Simulation summary

[PBEsol on HSE06 geometries] beta-Si₃N₄, vacancy-Si pair (VN–SiN), charge -3, spin 1/2, on the N site with 3 Si at a mean 1.74 Å and the N site with 3 Si at a mean 1.74 Å, about C1 symmetry, nucleus: Si with 3 N at 1.75 to 1.80 Å and 1 Si at 2.18 Å, 5.21 Å from the atom with the most spin: spin density integrated over the atom's Voronoi cell = 0.017 electrons
[HSE] α-quartz SiO2 (P3221), Al on Si's site next to interstitial Cu, charge -1, spin 1/2, about C2 symmetry, nucleus: Si with 4 O at 1.65 to 1.72 Å and 1 Cu at 2.30 Å, 2.3 Å from the atom with the most spin (remark: this charge is never the stable one): spin density integrated over the atom's Voronoi cell = 0.231 electrons, atomic s spin population ρs (PAW sphere) = 0.036 electrons, p-projected spin magnetization within the atom's PAW sphere = 0.058 electrons, integrated d spin density inside the atomic PAW sphere = 0.024 electrons